Computed values

With DFT-r2SCAN, we obtain for iron at the gallium position paired with a gallium vacancy defect in zinc-blende gallium arsenide (in the lowest-energy configuration along its migration path) (remark: this method missed its lab check) a lowest principal value of the elastic dipole tensor for q = -3, E_F = E_VBM (positive = expansive) of -7.3 eV, a second-largest principal value of the elastic dipole tensor P_ij at q = -3 with the Fermi level at the valence band edge (positive sign for expansion) of -5.9 eV and an elastic dipole tensor, max. principal value (q = -3, E_F at VBM, > 0 for expansion) of -5.3 eV.